Computed values

With r2SCAN+rVV10, we obtain for AuSb2Xe2F12 (space group P-1) a me* of 40.00 mₑ.
Calculations on K3TlNp2O9 (space group No. 164) with DFT (r2SCAN) yield a formation energy from the elements of -2.4 eV atom⁻¹.
With DFT (r2SCAN), we obtain for TaNb8 (space group No. 139) a L* of 77, a CIELAB a* (+ red, − green) of 2, a CIELAB b* of -4 and a metric chroma C*ab of 4.
With r2SCAN+rVV10, we obtain for ScPaTe4 (space group P2/m) an average Bader charge of Sc of 1.68 e, an average Bader charge of Pa of 1.88 e and an average Bader charge of Te of -0.89 e.
With DFT (r2SCAN), we obtain for Sc2In2S (space group R-3m) an average Bader charge of Sc of 1.47 e, an average Bader charge of In of -0.62 e and an average Bader charge of S of -1.71 e.
Calculations on Ba5Si2N6 (space group No. 19) with DFT (r2SCAN) yield an elastic shear modulus of 26.0 GPa, an E of 69.3 GPa, a Poisson's ratio of 0.33, a calculated density of 5.60 g/cm³, a hydrostatic bulk modulus of 67.2 GPa and a universal anisotropy index A^U of 0.15.
Calculations on Pd2ZnIn2 (space group No. 164) with DFT (r2SCAN) yield a Drude plasma frequency of 6.52 eV, a square root of the mean-square Fermi velocity of 10.1 ×10⁵ m/s, a product of resistivity and mean free path of 11.9 ×10⁻¹⁶ Ω m², a ħω_p,min of 5.90 eV, a ħω_p (max) of 6.81 eV and a product of resistivity and electron mean free path along the most favourable axis of 11.1 ×10⁻¹⁶ Ω m².
With hybrid DFT (HSE06), we obtain for Ba2SrPoO6 (space group No. 148) a calculated E_gap of 3.5 eV.